DFT results

crystal, space group, system, experiment, theory, remark, electron effective mass [m_e]
rubidium silver indium fluoride Rb2AgInF6, "Fm-3m, No. 225", -, -, DFT-r2SCAN, -, 0.47
barium titanium tin oxide Ba2TiSnO6, "P4/mmm, No. 123", -2.4% uniaxial strain along [001], -, DFT-r2SCAN, -, 0.40
ordered Mg0.4Zn0.6O, "Imm2, No. 44", +1.5% biaxial strain in the (010) plane, -, DFT-PBEsol, -, 0.23
B-Ta2O5, -, "+2.25% biaxial strain in the (010) plane, other dimensions held", -, DFT-PBEsol, doubtful, 1.29
LaBiSe2Cl2, "P4mm, No. 99", -, -, PBE+D3(BJ), -, 0.20
magnesium cadmium selenide MgCd2Se3, "Imm2, No. 44", -, -, SCAN, -, 0.14
Ba3SrNb2O9, P63/mmc, +0.75% uniaxial strain along [1-100], -, DFT-PBEsol, doubtful, 1.54
TiSn3S8, R-3m, -, -, DFT (LDA), -, 0.62
α-BiB3O6, "C2, No. 5", "+2.25% biaxial strain in the (100) plane, other dimensions held", -, DFT-PBE, -, 0.97
MoSSe, P-6m2, -1% uniaxial strain along [11-20], -, optB88-vdW, doubtful, 0.68
21R-SiC, -, +1.6% biaxial strain in the (0001) plane, "unstrained SiC (α, wurtzite, P63mc): electron mass 0.6 m_e", GFN1-xTB (tight binding), -, 0.58
rutile TiO2, "P4_2/mnm, No. 136", +1.5% shear strain between [001] and [100], "unstrained TiO2 (anatase, I41/amd): electron mass 1 m_e (single crystal)", rev-vdW-DF2, doubtful: the cell may not be fully relaxed, 0.85